Computed values

formula; symmetry; system; functional; remark; surface energy [J/m2]
MgCd₃ZnTe₅ (112̄0); R3m; 9.0 Å film; DFT (r2SCAN); -; 0.28
BaCaSi (010); Pnma; 12.5 Å film; rMS-RPBEl; doubtful: it includes the strain energy of another functional's geometry; 0.62
TiCoAl (010); Cmcm; 10.4 Å film; DFT (PBEsol); -; 1.71
V₃PtN (100); C2/m; 8.8 Å film; DFT (r2SCAN); -; 2.67
WAs2; Cmc21; (010) surface, 11.7 Å film; hybrid DFT (HSE06); doubtful: it includes the strain energy of another functional's geometry; 1.22
Nb₂IrAl₃ (101̄0); P6₃/mmc; 8.9 Å film; r2SCAN+SOC; -; 1.92
Ba₂CaBiO₆ (112̄0); R3̄; 6.1 Å film; DFT (r2SCAN); -; 0.91
CsHO (100); Pnma; 6.6 Å film; DFT-LDA; doubtful: it includes the strain energy of another functional's geometry; 0.24
Pb₄SnSSe₄ (010); C2/m; 4.3 Å film; hybrid DFT (HSE06); doubtful: it includes the strain energy of another functional's geometry; 0.16
Ni4ZnAl3; P4/mmm; (110) surface, 10.1 Å film; HSE12; doubtful: it includes the strain energy of another functional's geometry; 1.77
BaAlSnH; P3m1; (11-20) surface, 4.6 Å film; DFT-LDA; doubtful: it includes the strain energy of another functional's geometry; 0.87
SrNi2Si2N; I4/mmm; (100) surface, 7.6 Å film; hybrid DFT (HSE06); doubtful: it includes the strain energy of another functional's geometry; 1.38
HfTa₄C₅ (001); I4/m; 8.9 Å film; PET-OMat-S (machine-learned potential); -; 1.24
Ni2CuSb; Fm-3m; (110) surface, 6.3 Å film; HSE12s+SOC; doubtful: it includes the strain energy of another functional's geometry; 1.22
ScGeO (100); P4/nmm; 9.2 Å film; vdW-DF-C09; doubtful: it includes the strain energy of another functional's geometry; 1.28
InGaAl2N4; C2/m; (010) surface, 7.5 Å film; DFT (PBEsol); -; 2.31
BaAuO₂ (112̄0); R3̄m; 4.2 Å film; DFT (r2SCAN); -; 0.41
hexagonal YH₃O₃ (0001); P6₃/m; 3.5 Å film; DFT (r2SCAN); -; 0.33
SrMg₂F₆ (112̄0); P3̄1m; 7.9 Å film; DFT (PBEsol); -; 0.69
La₃RuIn (101̄0); P6₃/mmc; 6.5 Å film; r2SCAN+rVV10; -; 0.82
Ba₄In₂O (001); I4₁/amd; 15.2 Å film; DFT (PBEsol); -; 0.54
ZrNi5B2; Immm; (010) surface, 15.2 Å film; r2SCAN+rVV10; doubtful: it includes the strain energy of another functional's geometry; 2.93
L10 VRh (110); -; 21.0 Å film; vdW-DF; doubtful: it includes the strain energy of another functional's geometry; 2.41
Rb₃CoH₆ (110); Fm3̄m; 6.0 Å film; MACE-MPA-0 (machine-learned potential); -; 0.21
Sr2Au3Al6; P-62m; (10-10) surface, 13.7 Å film; DFT (PBEsol); -; 1.05
Ga₂AlP₂Sb (010); Imm2; 12.0 Å film; DFT (r2SCAN); -; 0.86
Ruddlesden-Popper Ba₂ZrO₄ (100); -; 4.2 Å film; DFT (PBEsol); -; 0.72
Co4PdAl5; P4/mmm; (101) surface, 11.0 Å film; DFT (PBEsol); -; 2.79
KLi₂F₃ (100); I4/mmm; 3.8 Å film; r2SCAN+D3(BJ); -; 0.62
Ag₂Sn (100); I4/mmm; 9.1 Å film; PET-OMat-S (machine-learned potential); -; 0.60
SrSnS2F; P4/nmm; (100) surface, 7.8 Å film; DFT (PBEsol); -; 0.45
In₃Al₂N₂P₃ (010); Imm2; 3.8 Å film; DFT (PBEsol); -; 0.74